Simulation summary

Crystal, Symmetry, Functional, Elastic Debye temperature [K]
SrBe2PAs, "I4mm, no. 107", PBEsol, 387.9
LaScZnIn, P42/mmc, HISS, 243.4
strontium silver chromium telluride (SrAgCrTe3), "P21/m, no. 11", PBEsol, 191.6
yttrium aluminum carbide (YAlC), "Cmcm, no. 63", PBEsol, 541.8
Fe6AlGaSi4, P6/mmm, PBEsol, 598.7
Ba3CaS4, Cmmm, r2SCAN, 281.9
intermetallic LaYMg6, "P4/mmm, no. 123", HSE06, 333.6
intermetallic Nb3Cr, "C2/m, no. 12", PBEsol, 256.9
Mg3ZnIn4As4Se4, R3m, PET-OMat-S (machine-learned potential), 238.8
PtAuAl2, P21/c, PET-OMat-S (machine-learned potential), 235.8
HfRhZn2, Cmm2, PBEsol, 266.1
cesium palladium telluride (Cs2PdTe2), "Pbam, no. 55", HISS, 105.9